Calculated properties

We ran DFT-r2SCAN on MnFe₃B₄ (Pm, No. 6) and found that its theoretical density is 6.69 g cm⁻³, its decomposition energy ΔEd (compound minus competing phases) is 22 meV atom⁻¹, its E_coh per atom is 5.55 eV/atom and its total DOS at the Fermi energy is 0.46 per eV per atom.